* digallium tritelluride in R-3m, no. 166: rSCAN density of states within about 0.2 eV of the Fermi level 0.278 states/eV per atom
* titania in P6_222, no. 180: MS2 (remark: doubtful) hole mass (harmonic mean over directions) 1.770 m_e [observed: TiO2 (anatase, I41/amd): hole mass = 0.8 m_e]
* Ba2ZrTiO6 in P4/mmm, no. 123, -2% (110) biaxial strain: rigid-ion Morse (force field) volume 13.5 Å³ per atom
* TaNiSi in F-43m, no. 216, using the VNiSi cell parameters: PBEsol (remark: without LO-TO splitting) top optical phonon 374 cm⁻¹
* CoPt2NiSi2 in R3m, no. 160: PBEsol density of states within about 0.2 eV of the Fermi level 0.668 states/eV per atom
* Pb2GaNbO6 in P4/mmm, no. 123: HSE06@PBE calculated smallest direct gap 2.830 eV
* HLuO2 in Pa-3, no. 205, using the HInO2 cell parameters: PBEsol bulk modulus 209 GPa
* NaInI2O6 in Pc, no. 7, +0.75% (001) biaxial strain: HSE06@PBE calculated smallest direct gap 1.976 eV
* L12 PtPd3: PET-OMat-S (machine-learned potential) shear modulus (Hill average) 44.74 GPa, Young's modulus (Hill average) 124.0 GPa, elastic constant C11 212.5 GPa, elastic constant C12 165.6 GPa, elastic constant C44 68.85 GPa, Poisson's ratio (Hill average) 0.386
* ZrTiS4 in P-3m1, no. 164: PBE+D3(BJ) lowest optical phonon at the zone centre (negative if imaginary) 39.45 cm⁻¹
* MoWS4, two-dimensional crystal: r2SCAN calculated smallest direct gap 1.817 eV
* Ba2GaTaO6 in Fm-3m, no. 225: MACE-MPA-0 (machine-learned potential) volume 13.6 Å³ per atom